Computed values

LiYbSb in Pnma, dilute Al solute
functional: r²SCAN
remark: it replaces Sb
enthalpy of dissolution per solute atom at saturation: 0.29 eV
solute relaxation volume: -0.3 Å³ per solute atom

Co in Fm-3m, (100) surface, ending in Co over Co
functional: r²SCAN
change in distance of the outermost Co atoms from the slab midplane on relaxation: -0.06 angstrom

S4Y2Zn in Pnma
functional: r²SCAN
average volume per atom: 24 Å³ per atom

Pd0.25Ir0.75F4 in Fdd2, random alloy
functional: r²SCAN
energy of mixing: -9.5 meV per atom
interaction parameter of mixing Ω_mix: -0.254 eV per shared site
net spin magnetization: 0.15 Bohr magnetons per atom
density: 6.42 g/cm^3
volume expansion relative to Vegard's rule: 0.3 %

AgBaSb in P6_3/mmc, neutral silver-site vacancy, Ag-rich
functional: r²SCAN+rVV10
defect formation energy: 0.2 eV

strontium hexafluorophosphate (Sr(PF6)2) in P-4m2
functional: r²SCAN+rVV10
strain ε of the layer when freed from the bulk: -0.4 %
basal spacing of the crystal: 7.30 angstrom
shortest interatomic distance between layers: 2.90 angstrom

(0 1 0) BiMg2O6V surface in Cmcm, terminated by half a plane of O, with BiMg2 beneath, from the bulk band edges
functional: r²SCAN
ionization potential (IP): 5.2 eV

(1 0 0) Pr2Se5U surface in Pnma, terminated by half a plane of Se, with U beneath, from the bulk band edges
functional: r²SCAN+rVV10
remark: 4f levels left out
CBM depth below vacuum: 4.1 eV